GaAlTeSSe (P1) by LDA (remark: doubtful: it includes the strain energy of another functional's geometry) → formation energy referenced to the Cm phases of GaAlS2Se and GaAlTe2Se 9.131 meV per atom